DFT results

compound	space group	method	G [GPa]	Young's modulus of elasticity [GPa]
CuTaF$_6$ (copper tantalum fluoride)	R$\bar{3}$	r²SCAN+rVV10	12	30